{"formula": "tetragonal ordered ZrSn0.5Si0.5O4", "sg": "I-4m2", "xc": "PBE", "reciprocal of the direction-averaged inverse hole effective mass [mₑ]": 3.472}